First-principles data

At the ωB97X-D3(BJ) level, gaseous FeH(CO)2⁺ (triplet, cation of: dicarbonylhydridoiron) (remark: a ground state's spin is unsure; a structure keeps a stray imaginary mode) shows a Fe partial atomic charge (Hirshfeld) of 0.52 e, a H partial atomic charge (Hirshfeld) of 0.02 e, a charge per CO ligand (Hirshfeld) of 0.23 e, an unpaired spin population on iron from Hirshfeld analysis of 2.15, an unpaired spin population on hydrogen from Hirshfeld analysis of -0.09 and a Hirshfeld spin density on each carbonyl ligand of -0.03.

At the ωB97X-D3(BJ) level, gaseous FeS⁺ (sextet, cation of: iron monosulfide) (remark: a ground state's spin is unsure) shows a Fe partial atomic charge (Hirshfeld) of 0.87 e, a S partial atomic charge (Hirshfeld) of 0.13 e, an unpaired spin population on iron from Hirshfeld analysis of 3.72 and an unpaired spin population on sulfur from Hirshfeld analysis of 1.28.

At the ωB97X-D3(BJ) level, gaseous Fe(CO)4(OH2) (name: aquatetracarbonyliron) shows a Fe partial atomic charge (Hirshfeld) of -0.07 e, a minimum Hirshfeld charge on a single CO ligand of -0.08 e, a maximum Hirshfeld ligand charge q_max(CO) of 0.00 e and a Hirshfeld charge on the aqua ligand of 0.26 e.

According to ωB97X-D3(BJ), gaseous FeF2(CO)4⁻ (doublet, rearranged, anion of: tetracarbonyldifluoroiron) has a Fe partial atomic charge (Hirshfeld) of -0.01 e, a lowest F Hirshfeld atomic charge of -0.38 e, a Hirshfeld charge of the most positive fluorine atom of -0.17 e, an unpaired spin population on iron from Hirshfeld analysis of 0.96, a lowest Hirshfeld atomic spin density among the F atoms of 0.01 and a highest Hirshfeld spin population among the fluorine atoms of 0.04.

At the ωB97X-D3(BJ) level, gaseous Fe(C2Me2)(CO)3⁺ (quartet, cation of: (2-butyne)tricarbonyliron) (remark: a ground state's spin is unsure) shows a Fe partial atomic charge (Hirshfeld) of 0.16 e, a Hirshfeld charge on the 2-butyne ligand of 0.32 e, a minimum Hirshfeld charge on a single CO ligand of 0.15 e, a maximum Hirshfeld ligand charge q_max(CO) of 0.19 e, an unpaired spin population on iron from Hirshfeld analysis of 2.75 and a Hirshfeld spin population on the 2-butyne ligand of 0.1.

At the ωB97X-D3(BJ) level, gaseous FeH2⁺ (quartet, rearranged, cation of: iron dihydride) shows a Fe partial atomic charge (Hirshfeld) of 0.81 e, a Hirshfeld net atomic charge on each hydrogen of 0.10 e, an unpaired spin population on iron from Hirshfeld analysis of 2.98 and a Hirshfeld spin population on each H atom of 0.01.

According to ωB97X-D3(BJ), gaseous FeI2(CO)4 (name: tetracarbonyldiiodoiron) has a Fe partial atomic charge (Hirshfeld) of -0.06 e, a Hirshfeld net atomic charge on each iodine of -0.17 e and a charge per CO ligand (Hirshfeld) of 0.10 e.

According to ωB97X-D3(BJ), gaseous FeH2(CO)2 (name: dicarbonyldihydridoiron) has a Fe partial atomic charge (Hirshfeld) of 0.14 e, a Hirshfeld net atomic charge on each hydrogen of -0.12 e, a charge per CO ligand (Hirshfeld) of 0.05 e, an unpaired spin population on iron from Hirshfeld analysis of 2.12, a Hirshfeld spin population on each H atom of -0.02 and a Hirshfeld spin density on each carbonyl ligand of -0.04.

According to ωB97X-D3(BJ), gaseous FeCp(OH)⁻ (quartet, anion of: (cyclopentadienyl)(hydroxo)iron) has a Fe partial atomic charge (Hirshfeld) of -0.01 e, a Hirshfeld fragment charge of Cp of -0.57 e, a Hirshfeld charge on the OH ligand of -0.42 e, an unpaired spin population on iron from Hirshfeld analysis of 2.87, a Cp spin population (Hirshfeld) of 0.06 and a Hirshfeld ρ_s(OH ligand) of 0.07.

According to ωB97X-D3(BJ), gaseous Fe(CO)4(NCMe)⁻ (doublet, in loosely held pieces, anion of: (acetonitrile)tetracarbonyliron) has a Fe partial atomic charge (Hirshfeld) of -0.15 e and an unpaired spin population on iron from Hirshfeld analysis of 0.82.

According to ωB97X-D3(BJ), gaseous Fe(C6H6)⁺ (quartet, cation of: (benzene)iron) (remark: a structure keeps a stray imaginary mode) has a Fe partial atomic charge (Hirshfeld) of 0.46 e, a Hirshfeld charge on the benzene ligand of 0.54 e, an unpaired spin population on iron from Hirshfeld analysis of 2.92 and a Hirshfeld spin population on the benzene ligand of 0.09.